Simulation summary

K2CdBr3Cl (No. 8) | HSE06 | mean distance from Br to its nearest neighbour: 2.817 Å | mean distance from Cl to its nearest neighbour: 2.549 Å
MgZnSSe (P-4m2), +3% biaxial strain in the (001) plane | r2SCAN+D4 (remark: without LO-TO splitting) | top optical phonon: 367 cm⁻¹
ScBiSb2Se2Te4 (No. 6), under biaxial strain of +1.5% in the (010) plane, other dimensions fixed | rVV10 | energy relative to the unstrained cell: 3.038 meV/atom | mean in-plane stress, positive in tension: 0.958 GPa
PbRhF6 (R-3) | PBEsol | calculated band gap: 0.0 eV
HgZn4S4Te (No. 160) | PBEsol (remark: without LO-TO splitting) | top optical phonon: 332 cm⁻¹
ZnIn2Se4 (No. 111), (001)-plane biaxial strain: -2% | HSE06 | strain normal to the (001) plane: 2.110 %
Li2TiN2 (No. 164), -1.2% [1-100] uniaxial strain | PET-MAD-S 1.6+D3(BJ) (machine-learned potential) | volume: 8 Å³ per atom
NbVN2 (No. 44), -1.2% [001] uniaxial strain | PBEsol (remark: doubtful) | electron-phonon coupling constant λ: 0.088 | electrons' mean free path at 300 K: 22.79 nm